Simulation summary

## hexagonal cobalt aluminide (P-6m2)
GGA-PBE results
⟨vF⟩: 4.536 10⁵ m/s
spin polarization near the Fermi level: -19.09 %
highest spin moment of any atom: 0.682 μB

## monoclinic Sn₅Ge₃Si₂ (Cm), +0.5% biaxial strain in the (001) plane
PET-OMat-S (machine-learned potential) results
average volume per atom: 29.3 A^3/atom